Compound, Case, Functional, Remark, Result
"Hf0.5Zr0.5O2:Ge (Pca2₁, Ge on 6.25% of cation sites)", "(001) film at -2% biaxial strain, one quasi-random Hf15Zr15Ge2O64 cell, uniform polarization reversal with oxygen crossing the cation planes, through Pbcm", r2SCAN+rVV10, not checked against measurements, "switching barrier 135.2 meV per formula unit; energy of the reversed state relative to the start, with the dopants left in place 2.1 meV per formula unit; spontaneous polarization (half the charge switched along c) 74.1 μC/cm²"
wurtzite-structure ZnO with 2.08% cation-site occupancy by titanium and 2.08% charge-compensating metal-site vacancies, "stress-free, one quasi-random Zn46TiO48 cell, lowest unconstrained path found for polarization reversal in 48 formula units", r²SCAN, not checked against measurements, switching barrier 52.9 meV per formula unit
wurtzite GaN alloyed with Y at 16.7% of the cation sites, "(0001) film at +2% biaxial strain, one quasi-random Ga40Y8N48 cell, uniform polarization reversal through the layered hexagonal structure", LDA, not checked against measurements, "switching barrier 351.6 meV per formula unit; energy of the reversed state relative to the start, with the dopants left in place 1.0 meV per formula unit"
wurtzite Ga0.75Sc0.25N alloyed with B at 8.33% of the cation sites, "stress-free, one quasi-random Ga32Sc12B4N48 cell, uniform polarization reversal through the layered hexagonal structure", LDA, not checked against measurements, "switching barrier 240.8 meV per formula unit; energy of the reversed state relative to the start, with the dopants left in place -1.1 meV per formula unit"
polar orthorhombic Hf0.5Zr0.5O2 (space group 29) with cation-site Y at 6.25% and compensating O vacancies on 1.56% of the O sublattice, "(111) film at -2% biaxial strain, one quasi-random Hf15Zr15Y2O63 cell, uniform polarization reversal with oxygen crossing the cation planes, through Pbcm", r2SCAN+rVV10, not checked against measurements, "switching barrier 133.3 meV per formula unit; energy of the reversed state relative to the start, with the dopants left in place 9.3 meV per formula unit; spontaneous polarization (half the charge switched along c) 65.3 μC/cm²; spontaneous polarization (normal to the film) 38.9 μC/cm²"
polar orthorhombic (Pca21) ZrO2 with Gd on 6.25% of the cation sites and compensating vacancies on 1.56% of the O sites, "(001) film at -2% biaxial strain, one quasi-random Zr30Gd2O63 cell, lowest unconstrained path found for polarization reversal in 32 formula units", LDA, not checked against measurements, switching barrier 19.2 meV per formula unit
"calcium- and hafnium-codoped wurtzite GaN, with 12.5% and 12.5% of cation sites occupied, respectively", "stress-free, one quasi-random Ga36Ca6Hf6N48 cell, uniform polarization reversal through the layered hexagonal structure", r2SCAN+rVV10, not checked against measurements, "switching barrier 278.3 meV per formula unit; energy of the reversed state relative to the start, with the dopants left in place -3.2 meV per formula unit; spontaneous polarization (half the charge switched along c) 118.6 μC/cm²"
"Al- and F-doped o-Hf0.5Zr0.5O2 (Pca2₁), Al on 3.12% of cation sites and F on 1.56% of anion sites", "stress-free, one quasi-random Zr16Hf15AlO63F cell, lowest unconstrained path found for polarization reversal in 32 formula units", PBEsol, not checked against measurements, switching barrier 45.4 meV per formula unit
"HfO2:Sn (Pca2₁, Sn on 18.8% of cation sites)", "stress-free, one quasi-random Hf26Sn6O64 cell, uniform polarization reversal with oxygen crossing the cation planes, through Pbcm", HSE06 on r2SCAN+rVV10 geometries, not checked against measurements, switching barrier 195.2 meV per formula unit
Pca2₁ ZrO2 with Lu on 6.25% and Nb on 6.25% of the cation sites, "stress-free, one quasi-random Zr28Lu2Nb2O64 cell, uniform polarization reversal with the polar and spacer layers swapping roles", HSE06 on r2SCAN+rVV10 geometries, "not checked against measurements; the band's highest image may be no saddle; may be too low, as this method's own top may lie elsewhere; another path to the same state is lower", switching barrier 34.2 meV per formula unit
"Ga- and F-doped o-ZrO2 (Pca2₁), Ga on 12.5% of cation sites and F on 6.25% of anion sites", "stress-free, one quasi-random Zr28Ga4O60F4 cell, uniform polarization reversal through the tetragonal structure", HSE06 on r2SCAN+rVV10 geometries, not checked against measurements, switching barrier 38.6 meV per formula unit
"lithium- and vanadium-codoped wurtzite AlN, with 4.17% and 4.17% of cation sites occupied, respectively", "stress-free, one quasi-random Al44Li2V2N48 cell, lowest unconstrained path found for polarization reversal in 48 formula units", HSE06 on r2SCAN+rVV10 geometries, not checked against measurements, switching barrier 78.9 meV per formula unit